{"compound": "PtSeTe(010) slab", "space_group": "P2_1/m", "system": "7.8 Å thick film", "method": "DFT-PBEsol", "surface energy [J/m²]": 1.0}
{"compound": "IrRh3(100) slab", "space_group": "I4/mmm", "system": "3.8 Å thick film", "method": "PET-MAD-S 1.6 (machine-learned potential)", "surface energy [J/m²]": 2.7}
{"compound": "Nb2Ru3Al(101) slab", "space_group": "P4/mmm", "system": "11.7 Å thick film", "method": "vdW-DF", "remark": "doubtful: it includes the strain energy of another functional's geometry", "surface energy [J/m²]": 2.6}
{"compound": "Nb3N2(10-11) slab", "space_group": "R-3c", "system": "8.7 Å thick film", "method": "DFT-HSE06", "remark": "doubtful: it includes the strain energy of another functional's geometry", "surface energy [J/m²]": 2.5}
{"compound": "β-Nb2C(10-10) slab", "space_group": "P-31m", "system": "10.9 Å thick film", "method": "SevenNet-0 (machine-learned potential)", "surface energy [J/m²]": 2.4}
{"compound": "Ru5Pt(11-20) slab", "space_group": "P-6m2", "system": "8.1 Å thick film", "method": "DFT-r2SCAN", "surface energy [J/m²]": 3.3}
{"compound": "Ta7V6(10-11) slab", "space_group": "R-3m", "system": "12.9 Å thick film", "method": "r2SCAN+rVV10", "surface energy [J/m²]": 3.1}
{"compound": "LaY2RhPd2Sn3(010) slab", "space_group": "Amm2", "system": "12.9 Å thick film", "method": "AM05", "remark": "doubtful: it includes the strain energy of another functional's geometry", "surface energy [J/m²]": 1.4}
{"compound": "Ti4Co3Pd", "space_group": "R-3m", "system": "(11-20) surface, 4.2 Å film", "method": "EAM (force field)", "surface energy [J/m²]": 1.6}
{"compound": "ZrTiO4", "space_group": "P-421m", "system": "(100) surface, 4.7 Å film", "method": "rigid-ion Morse (force field)", "surface energy [J/m²]": 2.1}
{"compound": "RbAuBr4(001) slab", "space_group": "P2_1/c", "system": "17.5 Å thick film", "method": "DFT-PBEsol", "surface energy [J/m²]": 0.1}
{"compound": "PdAg5Sn2(11-20) slab", "space_group": "P3m1", "system": "6.1 Å thick film", "method": "DFT (LDA)", "remark": "doubtful: it includes the strain energy of another functional's geometry", "surface energy [J/m²]": 0.9}